First-principles data

HSE run on Al3CuO6 [Cm] finished: theoretical band gap = 2.49 eV
r²SCAN+rVV10 run on LiMg2InO4 [Cmmm] finished: theoretical band gap = 3.89 eV
HSE run on NaCuMgSnS4 [Pc] finished: theoretical band gap = 2.08 eV
HSE run on Ga4MgTe8Zn [P-4] finished: theoretical band gap = 1.98 eV
r²SCAN run on KMg2O24Si8V4 [P2] finished: theoretical band gap = 0.00 eV
HSE run on MgIrB [P6222] finished: theoretical band gap = 0.00 eV
GW (G0W0 from r²SCAN) run on BaLu2Te4 [Pnma], start: r²SCAN finished: theoretical band gap = 1.80 eV
HSE run on HfMgO6Rb3Sc [P-6c2] finished: theoretical band gap = 5.39 eV
HSE run on Mn16S15Te [I-43m] finished: theoretical band gap = 3.05 eV
r²SCAN+rVV10 run on FeLiO6Y2 [P2_1/c] finished: theoretical band gap = 1.53 eV
G0W0 with spin-orbit coupling run on As4Mg9Te5Zn2 [I-4m2] finished: theoretical band gap = 1.85 eV
r²SCAN+U run on Ba15PbCu8W8O48 [Pm] finished: theoretical band gap = 1.99 eV
r²SCANh run on N24P7ReZn16 [Cm] finished: theoretical band gap = 1.68 eV
HSEsol run on CuP15 [P2_1] finished: theoretical band gap = 1.98 eV
HSE06 with spin-orbit coupling run on Li2AgSb [F-43m] finished: theoretical band gap = 0.65 eV
HSE run on CaLa31O32S16Se8 [Pmm2] finished: theoretical band gap = 1.67 eV